Hf3ZrS8, sheet by r²SCAN (remark: doubtful) -> conduction-band effective mass 0.50 m_e
monoclinic In3GaSe4 in Pm, monoclinic by PBE+D3(BJ) (remark: doubtful: the gap is so narrow that the bands may be inverted) -> conduction-band effective mass 0.07 m_e
6R-PbI2 in R-3m, sheet, 2 layers by LDA -> conduction-band effective mass 0.24 m_e
SnZnSe2 in R3m by PBE+D3(BJ) -> conduction-band effective mass 0.34 m_e
trigonal ScIn2Y3Al6N12 in P31m, trigonal by SCAN -> conduction-band effective mass 0.27 m_e
MgSiO3 in C2/m by PBE -> conduction-band effective mass 0.42 m_e
rhombohedral MgPbHfTiO6 in R3m, rhombohedral by PBE -> conduction-band effective mass 1.03 m_e
cubic VCoSi in F-43m, cubic by PBEsol -> conduction-band effective mass 0.35 m_e
cubic Mg3ZnSe4 in P-43m, cubic by rev-vdW-DF2 -> conduction-band effective mass 0.15 m_e
tetragonal K5NaAu2O2 in I4/mmm, tetragonal by r²SCAN -> conduction-band effective mass 0.38 m_e
BaHfS3 in Pnma by rev-vdW-DF2 -> conduction-band effective mass 0.28 m_e
orthorhombic Sc2TaNbN4O2 in Amm2, orthorhombic by r²SCAN+rVV10 -> conduction-band effective mass 0.46 m_e
3R-MoSe2 in R3m by rVV10 -> conduction-band effective mass 0.65 m_e [measured: MoSe2 (P63/mmc): electron mass 0.8 m_e (monolayer)]
HfZr3O8 in I-42m by PBEsol -> conduction-band effective mass 0.78 m_e
rhombohedral InGaS2 in R3m, rhombohedral, freestanding sheet, 3 layers by SCAN -> conduction-band effective mass 0.23 m_e
monoclinic AlInB2N4 in Cm, monoclinic by r²SCAN -> conduction-band effective mass 0.32 m_e